DFT results

| Formula | Case | Theory | Remark | top of the proposed energy profile, with the gas-phase reactant as the zero of energy [eV] |
|---|---|---|---|---|
| dissociation of adsorbed O2 into 2 O adatoms on Ru(0001) with C2H5 preadsorbed at 2.9 nm⁻² | simulation cell of 1.02 nm² in the surface plane | r2SCAN+rVV10//rev-vdW-DF2 | the same calculation in rev-vdW-DF2 missed its lab check on clean surfaces' barriers; the layer rearranges into a higher form than its reference, and a lower one may exist; the search may have missed a lower arrangement of the layer; any barrier to entering the layer is left out; no saddle, as the path falls straight to the products | -1.88 |
| the reaction MoOCl4* → MoCl4* + O* on Mo(321) precovered with 10.8 O per nm² | 1.11 nm² cell | r2SCAN+rVV10//rev-vdW-DF2 | the same calculation in rev-vdW-DF2 missed its lab check on clean surfaces' barriers; the layer rearranges into a higher form than its reference, and a lower one may exist; the barrier may be far too high, as the top wasn't joined to the reactant; no saddle, as the path falls straight to the products | -3.29 |